{"formula": "NbSiO₄", "sg": "Amm2", "xc": "HSE06", "calculated band gap [eV]": 1.64}
{"formula": "BiMnO(AsO4)", "sg": "P-1", "xc": "HSE06", "calculated band gap [eV]": 3.50}
{"formula": "AgInSnS₄", "sg": "Imma", "xc": "HSE06", "calculated band gap [eV]": 1.49}
{"formula": "Cd₁₅NiSi₁₆N₃₂", "sg": "P1", "xc": "HSE06", "calculated band gap [eV]": 2.86}